Calculated properties

Formula & Symmetry & System & Theory & Remark & Formation energy [eV] \\
\hline
Sr2Rh3PdGe4 & P-4m2 & neutral Ge vacancy (site 1 of 3), pure-element reservoirs, 30-atom supercell & PET-OMAD-S (machine-learned potential) & - & 1.80 \\
Ta2Mo2Se7Te & Pm & neutral Mo-on-Ta antisite defect (next to 4 Se and 2 Te), pure-element reservoirs, 24-atom supercell & rVV10 & - & 0.24 \\
CdHg2ZnTe4 & P-42m & neutral Zn-on-Hg antisite, 32-atom cell, from the pure elements & DFT-r2SCAN & - & -0.68 \\
NbWMo2C2 & P21 & neutral Mo vacancy (site 1 of 2), pure-element reservoirs, 24-atom supercell & DFT-PBEsol & - & 3.41 \\
HfNi9Si2 & P4/mmm & neutral Hf vacancy, pure-element reservoirs, 48-atom supercell & optB88-vdW & doubtful: it includes the strain energy of another functional's geometry & 3.73 \\
Cd2ZnTe3 & Pm & neutral Zn vacancy (site 1 of 2), pure-element reservoirs, 24-atom supercell & DFT-r2SCAN & - & 2.66 \\
RbMnAs & P4/nmm & neutral As vacancy, pure-element reservoirs, 24-atom supercell & DFT-HSE06 & doubtful: it includes the strain energy of another functional's geometry & 2.08 \\
La2PtAl3 & R-3m & neutral N interstitial, 24-atom cell, from the pure elements & rMS-RPBEl & doubtful: it includes the strain energy of another functional's geometry & -0.34 \\
SnGe11 & R3 & neutral Ge-on-Sn antisite defect, in the tin-rich limit, using a cell of 48 atoms & PET-MAD-S 1.6 (machine-learned potential) & - & -0.18 \\
MnRuFeAl & R3m & neutral Mn vacancy, pure-element reservoirs, 32-atom supercell & DFT-PBEsol & - & 3.25 \\
In3AlO6 & P-6m2 & neutral O vacancy (next to 4 In), pure-element reservoirs, 30-atom supercell & r²SCAN+D3(BJ)-ATM & - & 3.98 \\
Zr6PtGe2 & P31m & neutral interstitial Pt, pure-element reservoirs, 27-atom supercell & SevenNet-l3i5 (machine-learned potential) & - & -0.46 \\
HfNbTi3C5 & R3m & neutral Ti-on-Nb antisite defect, pure-element reservoirs, 40-atom supercell & MACE-MPA-0 (machine-learned potential) & - & -0.59 \\
NpAsS & P4/nmm & neutral interstitial As, pure-element reservoirs, 24-atom supercell & DFT (LDA) & doubtful: it includes the strain energy of another functional's geometry & 3.70 \\
LiAlSi & F-43m & neutral Si-on-Al antisite defect, pure-element reservoirs, 48-atom supercell & DFT-HSE06 & doubtful: it includes the strain energy of another functional's geometry & 1.40 \\
In8P7As & Pmmm & neutral As-on-In antisite (site 3 of 4), 32-atom cell, from the pure elements & DFT-PBEsol & - & 0.30 \\